Calculated properties

Formula & Case & Functional & Remark & Result \\
\hline
amorphous HfO$_2$ with 6.7 OH/nm² & reaction CoCp(CO)2 → Co(CO)2* + C5H5* (CoCp(CO)2 = dicarbonyl(cyclopentadienyl)cobalt), 1.19 nm² cell & HSE06-D3(BJ)//r2SCAN+rVV10 & not checked against measurements; one patch of a glass that a learned potential made & final-state energy with products adsorbed, relative to reactants at infinite separation 0.23 eV \\
clean W(110) surface & reaction Hf(NMe2)4 → Hf(NMe2)3* + NMe2* (Hf(NMe2)4 = tetrakis(dimethylamido)hafnium) at a full inhibitor layer of (tert-butyl)(dimethylamino)dimethylsilane (bound by SiMe2(tBu)(NMe2) → SiC8H20N* + ½ H2; 2.0 per nm²), 1.48 nm² cell & rev-vdW-DF2//r2SCAN+rVV10 & not checked against measurements; the inhibitors move aside, over an unknown barrier & final-state energy with products adsorbed, relative to reactants at infinite separation 1.80 eV \\
TiN(111) fully covered by F atoms sitting where the next N layer would be & reaction F* + MoO2Cl2 → MoO2FCl2* (bound by one of its O in the place of that F), 0.93 nm² cell & rev-vdW-DF2//r2SCAN+rVV10 & not checked against measurements; other bonds change too & final-state energy with products adsorbed, relative to reactants at infinite separation -0.99 eV \\
Ge(100)-(2×1) with H-Ge-Ge-H surface dimers (one H per dimer atom) & reaction Ge-H* + MoF6 → Ge-MoF5* + HF, 1.28 nm² cell & r2SCAN+rVV10 & not checked against measurements & reaction energy between isolated reactants and isolated products 0.23 eV \\
clean Cu(111) surface & reaction HfCp2Me2 → HfC11H13* + CH3* (HfCp2Me2 = bis(cyclopentadienyl)dimethylhafnium) at a full inhibitor layer of acetylacetone (enol) (bound by Hacac → C5H7O2* + ½ H2; 2.7 per nm²), less one molecule per cell,, 1.48 nm² cell & r2SCAN+rVV10 & not checked against measurements; the inhibitors move aside, over an unknown barrier & final-state energy with products adsorbed, relative to reactants at infinite separation -0.68 eV \\
bare Ru(10-10) & reaction Ru(EtCp)2 → C14H17Ru* + H* (by C-H scission; Ru(EtCp)2 = bis(ethylcyclopentadienyl)ruthenium), 0.92 nm² cell & RPBE//r2SCAN+rVV10 & not checked against measurements; its electronic state is in doubt; r2SCAN+rVV10's magnetism here may be an artefact & final-state energy with products adsorbed, relative to reactants at infinite separation -0.52 eV \\
bare Pt(111) & reaction C4H10O3P* + H2O → BuPO3H2 + OH* at a full inhibitor layer of butylphosphonic acid (bound by BuPO3H2 → PC4H10O3* + ½ H2; 4.8 per nm²), 1.67 nm² cell & r2SCAN+rVV10 & this method missed its lab check on layers' densities and losses; other bonds change too & reaction energy between isolated reactants and isolated products 2.48 eV; E$_{des}$ of the gaseous product 1.80 eV \\
bare Mo(110) & reaction C6H5* + H2 → C6H6 + H* at a full inhibitor layer of C6H6 (bound by C6H6 → C6H5* + ½ H2; 2.6 per nm²), 1.54 nm² cell & RPBE//r2SCAN+rVV10 & r2SCAN+rVV10 missed its lab check on layers' densities and losses & final-state energy with products adsorbed, relative to reactants at infinite separation -0.74 eV; reaction energy between isolated reactants and isolated products -0.60 eV; annealed-surface reaction energy, separated reactants to separated products -0.73 eV; E$_{des}$ of the gaseous product 0.14 eV \\